DFT results

Formula & Case & Theory & Remark & E_form from 0.75 perovskite-type SrTiO3 and 0.25 perovskite-type CaTiO3 [meV per formula unit] \\
\hline
coherent, periodic (001) multilayer of perovskite-phase SrTiO3 and CaTiO3 & 3/1 cation-layer stacking, stress-free & LDA & not checked against measurements & 36.6 \\